Calculated properties

When gallium incorporated on the aluminum sublattice in Mg$_{3}$Zn$_{8}$Al (R3m) (1 in 4) is calculated with HSE06 (remark: doubtful), the near-Fermi-level density of states (DOS, window half-width ≈ 0.4 eV) is 0.221 states/eV per atom.

When a neutral Sc-on-Ru antisite in ScRuGa (P-62m) (27-atom cell) is calculated with r2SCAN+SOC, the near-Fermi-level density of states (DOS, window half-width ≈ 0.4 eV) is 0.538 states/eV per atom.

We ran r2SCAN+SOC on SrLaCoH$_{6}$ (F-43m) and found that its near-Fermi-level density of states (DOS, window half-width ≈ 0.4 eV) is 0.100 states/eV per atom and its largest single-atom μ$_{orb}$ (magnitude) is 0.047 μ_B.

When a neutral vacancy on the yttrium sublattice (next to 5 As and 1 Sb) in Y$_{4}$As$_{3}$Sb (Cmmm) (32-atom cell) is calculated with r2SCAN, the near-Fermi-level density of states (DOS, window half-width ≈ 0.4 eV) is 0.289 states/eV per atom.

We ran PBEsol on copper incorporated on the nickel sublattice (site 2 of 4) in Sc$_{3}$Ni$_{7}$P$_{4}$ (C2/m) (1 in 14) and found that its near-Fermi-level density of states (DOS, window half-width ≈ 0.4 eV) is 0.573 states/eV per atom.

When ScHfPd$_{6}$ (P6$_{3}$/mmc) is calculated with r2SCAN, the near-Fermi-level density of states (DOS, window half-width ≈ 0.4 eV) is 0.422 states/eV per atom.

When NbVInC (P-3m1) is calculated with r2SCAN+SOC, the near-Fermi-level density of states (DOS, window half-width ≈ 0.4 eV) is 0.555 states/eV per atom.

We ran r2SCAN on bismuth incorporated on the silicon sublattice in Nb$_{5}$Si$_{3}$ (pentaniobium trisilicide) (P6$_{3}$/mcm) (16.7% Bi) (remark: doubtful: the average over energy may be far from the value at the Fermi level itself, and can even change the other way) and found that its near-Fermi-level density of states (DOS, window half-width ≈ 0.4 eV) is 0.534 states/eV per atom.

We ran optB88-vdW on rock-salt lutetium monosulfide (Fm-3m) and found that its near-Fermi-level density of states (DOS, window half-width ≈ 0.4 eV) is 0.387 states/eV per atom.

We ran HSE06 on neutral hydrogen at an interstitial site in Ti$_{6}$Ga$_{2}$C (P-62m) (27-atom cell) and found that its near-Fermi-level density of states (DOS, window half-width ≈ 0.4 eV) is 0.436 states/eV per atom.

When cadmium incorporated on the magnesium sublattice (next to 9 Mg and 3 Zr) in Mg$_{3}$Zr$_{2}$ (R-3m) (8.33% Cd) is calculated with r2SCAN+SOC, the near-Fermi-level density of states (DOS, window half-width ≈ 0.4 eV) is 0.702 states/eV per atom.

We ran PBEsol on RuRhCo (P3m1) and found that its near-Fermi-level density of states (DOS, window half-width ≈ 0.4 eV) is 1.294 states/eV per atom, its spin polarization ratio near the Fermi energy is -8.33 % and its largest single-site spin moment (m$_{max}$) is 1.441 μ_B.

When Al (aluminum) (I4/mmm) is calculated with r2SCAN, the near-Fermi-level density of states (DOS, window half-width ≈ 0.4 eV) is 0.373 states/eV per atom.

We ran PBEsol on neutral helium at an interstitial site in SrAs (P-6m2) (32-atom cell) and found that its near-Fermi-level density of states (DOS, window half-width ≈ 0.4 eV) is 0.122 states/eV per atom.

We ran r2SCAN+D3(BJ) on VSnSe$_{4}$ (P2/m) and found that its near-Fermi-level density of states (DOS, window half-width ≈ 0.4 eV) is 0.518 states/eV per atom, its spin polarization ratio near the Fermi energy is 58.69 % and its largest single-site spin moment (m$_{max}$) is 1.470 μ_B.

When yttrium incorporated on the rhodium sublattice in A15 Cr$_{3}$Rh (25% Y) is calculated with mBEEF, the near-Fermi-level density of states (DOS, window half-width ≈ 0.4 eV) is 1.075 states/eV per atom.

When silicon incorporated on the indium sublattice in B2 PdIn (1 in 16) is calculated with HSE06, the near-Fermi-level density of states (DOS, window half-width ≈ 0.4 eV) is 0.281 states/eV per atom.

When a neutral vacancy on the yttrium sublattice in YAu$_{6}$Al (C2/m) (32-atom cell) is calculated with HSE06, the near-Fermi-level density of states (DOS, window half-width ≈ 0.4 eV) is 0.265 states/eV per atom.

We ran PBEsol on a neutral Cr-on-Ti antisite in Ti2Cr2CN3 (R-3m) (32-atom cell) and found that its near-Fermi-level density of states (DOS, window half-width ≈ 0.4 eV) is 0.644 states/eV per atom, its spin polarization ratio near the Fermi energy is 31.42 %, its total magnetization of the cell is 10.85 μ_B and its largest single-site spin moment (m$_{max}$) is 1.795 μ_B.

When neutral nitrogen at an interstitial site in Ca$_{2}$Pt$_{3}$Zn (R-3m) (24-atom cell) is calculated with optB88-vdW, the near-Fermi-level density of states (DOS, window half-width ≈ 0.4 eV) is 0.364 states/eV per atom.

When a neutral vacancy on the scandium sublattice in ScPt$_{2}$Zn (P4/mmm) (32-atom cell) is calculated with r2SCAN, the near-Fermi-level density of states (DOS, window half-width ≈ 0.4 eV) is 0.290 states/eV per atom.

We ran PBEsol on In substituting for Sn (site 1 of 3) in Ca2IrPd3Sn4 (P-4m2) (1 in 16) and found that its near-Fermi-level density of states (DOS, window half-width ≈ 0.4 eV) is 0.456 states/eV per atom.

We ran mTASK on palladium incorporated on the iridium sublattice in Y$_{3}$Ir$_{2}$AgIn$_{3}$ (P31m) (1 in 6) and found that its near-Fermi-level density of states (DOS, window half-width ≈ 0.4 eV) is 0.510 states/eV per atom.

We ran HSE06 on LaAg$_{2}$O$_{4}$ (I4$_{1}$/a) and found that its near-Fermi-level density of states (DOS, window half-width ≈ 0.4 eV) is 0.311 states/eV per atom.

When nickel incorporated on the iridium sublattice (site 1 of 2) in W$_{2}$Ir$_{3}$Co$_{3}$ (Amm2) (1 in 12) is calculated with r2SCAN+rVV10, the near-Fermi-level density of states (DOS, window half-width ≈ 0.4 eV) is 0.543 states/eV per atom, the spin polarization ratio near the Fermi energy is 8.43 %, the total magnetization of the cell is 12.21 μ_B and the largest single-site spin moment (m$_{max}$) is 1.482 μ_B.

We ran HISS on SrPt$_{2}$In$_{2}$ (P-1) and found that its near-Fermi-level density of states (DOS, window half-width ≈ 0.4 eV) is 0.382 states/eV per atom.

We ran PBEsol on Sc3SeTe2 (C2/m) and found that its near-Fermi-level density of states (DOS, window half-width ≈ 0.4 eV) is 0.641 states/eV per atom.

When copper incorporated on the germanium sublattice in Ti$_{5}$Ge$_{3}$ (P6$_{3}$/mcm) (1 in 12) is calculated with LDA, the near-Fermi-level density of states (DOS, window half-width ≈ 0.4 eV) is 0.828 states/eV per atom.

We ran PBEsol on Cl substituting for O in ScO (P63/mmc) (1 in 18) and found that its near-Fermi-level density of states (DOS, window half-width ≈ 0.4 eV) is 0.336 states/eV per atom.

When La$_{2}$AgBi (P4/mmm) is calculated with MS0, the near-Fermi-level density of states (DOS, window half-width ≈ 0.4 eV) is 0.829 states/eV per atom.

We ran MS-PBEl on a neutral vacancy on the calcium sublattice (next to 12 Ca) in Ca$_{3}$La$_{5}$ (P4/mmm) (32-atom cell) and found that its near-Fermi-level density of states (DOS, window half-width ≈ 0.4 eV) is 1.464 states/eV per atom.

We ran r2SCAN on TaNb2W5 (I4/mmm) and found that its near-Fermi-level density of states (DOS, window half-width ≈ 0.4 eV) is 0.515 states/eV per atom.